When the breaking of the Si-O bond in a cluster model of SiO$_{2}$, Si(OSiH$_{3}$)$_{2}$(OH)-OSiH$_{3}$, on reaction with HCl in the aqueous phase (with 3 extra waters treated explicitly, 1 mol L⁻¹ preassembled etchant, via an associative path other than the lowest path identified) is calculated with r²SCAN-D4/SMD//B3LYP-D4 (remark: this method missed its lab check), the maximum Gibbs energy rise from the reactants or any minimum to a later transition state at 25 °C is 99.5 kJ/mol.

When an isolated Pt adatom on the bare AlN(10$\bar{1}$0) surface is calculated with r²SCAN+rVV10 (remark: this method missed its lab check on barriers), the hopping diffusion barrier E$_{hop}$ along the lowest-barrier direction is 0.699 eV.

When the reaction Ru(tmm)(CO)3* + O* → Ru(CH2C(CH)CH2)(CO)3* + OH* on Ru(10-11) (tmm: trimethylenemethane) is calculated with rev-vdW-DF2, the C-H bond length in the transition state (breaking bond) is 1.54 angstrom, the H-O separation at the saddle point for the nascent bond is 1.31 angstrom, the imaginary frequency of the transition state (magnitude, rigid slab) is 1614 cm-1, the net Bader charge of the adsorbate at the transition state is -2.03 e and the zero-point vibrational energy correction to the forward reaction barrier is -0.16 eV.

We ran one-shot HSE06 on r²SCAN+rVV10 orbitals and geometries on a free-standing (111) slab of polar orthorhombic (Pca21) HfO$_{2}$ with 8 cation layers (polar axis ∥ c, double-sided H$_{2}$O adsorption at 4 per 45 Å² per face) (remark: not checked against measurements; includes the effect of the field from its faces' net charge) and found that its surface excess energy per unit area relative to the parent crystal and gaseous H$_{2}$O at 0 K, averaged over both sides is 0.010 J/m^2 and its formation energy relative to monoclinic P21/c bulk and gas-phase H$_{2}$O at 0 K is 73.7 meV per cation.

We ran HSE06 on r²SCAN geometries on crystalline GaAs (F-43m) containing 6.25 Mg_Ga impurities per hundred Ga sites (1.4×10²¹ cm⁻³) (neutral dopants arranged periodically, fixed undoped r2SCAN cell, without spin-orbit interaction) (remark: not checked against measurements) and found that its hole Fermi energy E$_{v}$ − E$_{F}$ of the undoped host at equal hole density in the rigid-band approximation is 0.354 eV and its DOS at the Fermi level in the rigid-band approximation (undoped host, same hole density) is 6.2e+21 per eV per cm³.

We ran LAK on r²SCAN geometries on a Ga atom (bonded to 4 O; 3.62 Å from the defect) at an O vacancy (charge +2; the missing O was bonded to 3 In and 1 Ga; nearest metals In at 2.0 Å, Ga at 2.2 Å, In at 2.4 Å, In at 2.8 Å and Zn at 3.5 Å) in low-density amorphous InGaZnO$_{4}$ (4.75 g/cm³) (remark: such values missed their lab check; a learned potential made the glass; the sign means little, as η is near 1) and found that its nuclear quadrupole coupling constant C_Q of ⁷¹Ga is -25.0 MHz.

When an In atom (bonded to 5 O at 2.06 to 2.17 Å) in amorphous phase of In-Ga-Zn-O with 3:1:1 cation stoichiometry (pristine, quenched model 4) is calculated with LAK on r²SCAN geometries (remark: such values missed their lab check, which had only other elements; a learned potential made the glass), the C_Q (e²qQ/h) of ¹¹⁵In is 131 MHz.

When gaseous MoF5⁺ (singlet, cation of: molybdenum pentafluoride) is calculated with ωB97X-D3(BJ), the zero point energy (ZPE) is 0.355 eV, the lowest normal-mode frequency (harmonic) is 88 cm-1 and the highest ν$_{harm}$ is 857 cm-1.

We ran RPBE on rescaled r²SCAN geometries on a substrate-free layer, 1.75 nm thick, parallel to the (100) plane of W (Im$\bar{3}$m, No. 229) (11-atomic-layer film with current flowing along [011] at 300 K) (remark: not checked against measurements) and found that its Sharvin conductance per unit width with E$_{F}$ shifted by -0.2 eV is 16.9 G₀/nm, its Sharvin conductance per unit width with E$_{F}$ shifted by -0.1 eV is 15.3 G₀/nm, its Sharvin conductance per unit width with E$_{F}$ shifted by +0.1 eV is 15.4 G₀/nm and its Sharvin conductance per unit width with E$_{F}$ shifted by +0.2 eV is 15.7 G₀/nm.

When the polar dissociation of an isolated ZnHBr molecule to ZnBr⁺ and H⁻ by electron impact is calculated with ωB97M-V//ωB97X-D3(BJ) (remark: not checked against measurements), the thermochemical onset at 0 K is 11.25 eV.

When the reaction GaBr$_{3}$(CO)(g) + e⁻ → GaBr$_{3}$⁻(g) + CO(g) is calculated with r²SCAN-D4//ωB97X-D3(BJ) (remark: not checked against measurements), the thermochemical onset at 0 K is -1.82 eV.

When W on Si's site in 4H-SiC (P63mc) (4H polytype, charge 0, spin 1, on the quasi-cubic site of Si, about C3v symmetry, nucleus: Si with 4 C at 1.87 to 1.89 Å, 3.2 Å from the atom with the most spin, mean of 3 alike) is calculated with PBEsol on HSE06 geometries, the net unpaired spin inside the atomic Voronoi polyhedron is 0.025 electrons.

When the Zr$_{\mathrm{Al}}$ defect in α-Al$_{2}$O$_{3}$ (charge 0, spin 1/2, about C1 symmetry, nucleus: Zr with 6 O at 1.99 to 2.19 Å, part of the defect and with the most spin) is calculated with HSE06 (remark: hardly checked against measurements for such a metal; much of the isotropic part may be the PAW potential's error; the isotropic part is numerically unsure by about 3 MHz; the orbital term is left out, and may be large; the isotropic part lacks core polarization), the smallest-magnitude principal value of the ⁹¹Zr hyperfine tensor is 98.6 MHz, the intermediate-magnitude principal value of the ⁹¹Zr hyperfine tensor is 115 MHz and the ⁹¹Zr hyperfine interaction tensor eigenvalue of greatest magnitude is 190 MHz.

We ran r2SCAN on the Ga$_{\mathrm{Si}}$ defect in low quartz (SiO$_{2}$) and found that its no. of unpaired e⁻ (charge 0) is 1 and its no. of unpaired e⁻ (charge -1) is 0.0.

When a C atom (bonded to 2 H, O and C; one of 2 alike) of gaseous tetrahydrofuran (THF) (isolated molecule) is calculated with r²SCAN on r²SCAN+rVV10 geometries, the ground-state Bader charge of C is 0.46 e and the Q$_{Bader}$ of C (final state, incl. core-hole charge) is -0.57 e.

When a lone iridium adatom at a B step on Ir(111) whose edge has ruthenium in every second site is calculated with transition-state theory on r²SCAN+rVV10 with PBEsol's prefactor (remark: this method missed its lab check on barriers; the slab's magnetism may be an artefact; the added element's arrangement is assumed), the terrace hopping rate per path at 25 °C is 880000 s⁻¹, the terrace hopping rate per path at 100 °C is 1.7e+07 s⁻¹, the terrace hopping rate per path at 250 °C is 5.2e+08 s⁻¹ and the terrace hopping rate per path at 400 °C is 3.4e+09 s⁻¹.

We ran rev-vdW-DF2 on CHCHCH adsorbed on θ-CuAl$_{2}$(001) with Al termination (remark: this method missed its lab check) and found that its formation energy relative to CH$_{4}$(g) and H$_{2}$(g) is 2.93 eV.

We ran PBEsol on rutile-phase TiO$_{2}$ with 3 substitutional Ge on the Ti sublattice per 8-formula-unit supercell (one quasi-random cell, stress-free, space group C2/m, the ideal rutile cell's axes a ≤ b, single domain at 0 K and fixed strain) (remark: the same calculation in r2SCAN+rVV10 missed its lab check; undoped rutile TiO2 comes out much too soft) and found that its secant permittivity along b between ±1 MV/cm is 59.5, its b-axis polarization induced by an electric field of 1 MV/cm is 5.18 μC cm⁻² and its stored energy density at 1 MV/cm along the b axis is 2.58 J/cm³.

We ran r²SCAN+rVV10//rev-vdW-DF2 on the reaction HCOOH* → HCOO* + H* on Mo(321) (remark: not checked against measurements) and found that its reaction energy E$_{rxn}$, non-interacting separate adsorbates is -1.49 eV.

When a Cl atom (bonded to 3 Cu of the surface) of reacted SiHCl3 (split into Cl2HSi (on Cu) and Cl (on Cu)) on bare Cu(111) (coverage 1.14 per nm²) is calculated with RPBE ΔSCF on r²SCAN+rVV10 geometries (remark: not checked against measurements; other products may be lower), the Cl 2p3/2 binding energy plus the adsorbate-free surface's work function minus the 2p3/2 binding energy of Cl bonded to Si in gaseous SiHCl$_{3}$ is -3.61 eV.

When one impact of a neutral 14 eV Ar atom on graphite(0001) (incident at 45° from the normal, on a line that passes 2.00 Å from C at the top and 1.01 Å from C at the top, slab at 0 K, depths below the host's highest atom, negative above it) is calculated with r²SCAN molecular dynamics (remark: one trajectory, not a mean), the depth coordinate of the projectile at time 1.3 fs is -3.45 angstrom, the depth coordinate of the projectile at time 9.2 fs is -2.99 angstrom, the depth coordinate of the projectile at time 17.2 fs is -2.54 angstrom, the depth coordinate of the projectile at time 25.3 fs is -2.10 angstrom, the depth coordinate of the projectile at time 34.4 fs is -1.74 angstrom and the depth coordinate of the projectile at time 38.6 fs is -1.65 angstrom.

We ran PBEsol at r²SCAN's lattice on the (C$_{\mathrm{Si}}$–V$_{\mathrm{N}}$) defect complex in β-Si$_{3}$N$_{4}$ (charge -2, C1 symmetry, atom: the defect's C, with 2 N and 1 Si as neighbours) (remark: further local modes may be missing) and found that its highest local vibrational mode (LVM) frequency with only this atom allowed to move is 869 cm-1.

We ran LAK ΔSCF on r²SCAN geometries on an O atom (neighbours In at 2.02 Å (which has 4 O), In at 2.06 Å (5 O), In at 2.16 Å (6 O)) in amorphous In-Ga oxide (In:Ga = 1:1) (defect-free, quenched sample 1) (remark: not checked against measurements; a learned potential made the glass) and found that its ΔE$_{B}$(O 1s) with respect to the pristine-film O average is -0.37 eV.

When tetragonal ZrO$_{2}$ (P42/nmc) with Si on 6.25% of cation sites in a layer-by-layer filling of adjacent cation planes normal to the polar phase's c axis (σ = 0, Zr$_{30}$Si$_{2}$O$_{64}$ supercell) is calculated with PBEsol (remark: not checked against measurements), the mean high-frequency relative permittivity is 5.47.

We ran r²SCAN+rVV10 on wurtzite ZnO with Na on 4.17% of the cation sites and compensating vacancies on 2.08% of the O sites (0 GPa, Zn$_{46}$Na$_{2}$O$_{47}$ quasirandom supercell, single configuration) (remark: not checked against measurements) and found that its a-axis lattice parameter is 3.244 angstrom and its unit-cell parameter c is 5.210 angstrom.

When H out-diffusion at the Co/Si-terminated CoSi(100) surface (the most weakly bound atom of an adsorbed layer of 10.3 H atoms/nm² (8 per cell), with the others left on the surface, from its most stable site up to 2.15 Å deep to that on the surface, no tunneling) is calculated with rev-vdW-DF2 + harmonic transition-state theory (remark: not checked against measurements; metastable, as a structure with two adatoms bonded lies lower; rough, as the saddle is mainly a motion of other atoms; almost no barrier, so only a formal rate), the common logarithm of the first-order rate constant (s⁻¹) at 200 °C is 13.0, the common logarithm of the first-order rate constant (s⁻¹) at 300 °C is 13.1 and the common logarithm of the first-order rate constant (s⁻¹) at 400 °C is 13.1.

We ran ωB97M-V without VV10//ωB97X-D3(BJ) on gaseous SiClBr2I (name: dibromochloroiodosilane) (remark: not checked against measurements) and found that its electronic contribution to the mean static polarizability is 16.9 Å^3.

We ran LDA on perovskite BaTiO3 with 1 Ge for Ti in 8 formula units (stress-free, space group R3m, pseudocubic axes a ≤ b ≤ c) (remark: not checked against measurements; includes local shifts around the defects) and found that its mean polar off-centring of titanium along the a axis is 0.054 angstrom, its average Ti polar off-centering along b is 0.054 angstrom and its average polar displacement of Ti along c is 0.054 angstrom.

When an O atom (neighbours Ga at 1.86 Å (which has 4 O), Ga at 1.92 Å (5 O), In at 2.14 Å (6 O)) in amorphous ternary oxide containing indium and gallium in a mole ratio of 3 to 1 (pristine, quenched model 2, 1 eV broadening, energies calibrated against the measured ZnO peak) is calculated with r²SCAN with a full core hole (remark: not checked against measurements; a learned potential made the glass), the O K-edge XANES peak height (absolute cross section, peak 1 of 4) is 1.01 Mb, the O K-edge absorption cross section at the 2nd of 4 peaks is 0.78 Mb, the absolute height of the 3rd of 4 oxygen K-edge absorption peaks is 0.67 Mb and the cross section at the 4th of 4 maxima in the O K-edge XANES is 0.63 Mb.

We ran scalar-relativistic MP2 on the indium–xenon neutral-atom pair in isolation (lowest electronic state found, unrestricted calculation) (remark: less sure, as one determinant describes the pair poorly; unlike r2SCAN's) and found that its N↑ − N↓ at 0.6 Å separation is 3.

We ran ωB97M-V without VV10//ωB97X-D3(BJ) on gaseous CHClBr (name: bromochloromethyl radical) (remark: not checked against measurements) and found that its electronic contribution to the mean static polarizability is 7.40 Å^3.

We ran rev-vdW-DF2//r²SCAN+rVV10 on the reaction GeH4(g) → GeH3* + H* (dissociative adsorption) at the two atoms of one dimer (bare Si and bare Si) on clean Si(001)-2×1, with one P atom just under the site (2.36 nm² cell) (remark: not checked against measurements) and found that its adsorption energy prior to reaction, negative for binding is -0.35 eV and its product energy referenced to the separated reactants is -2.18 eV.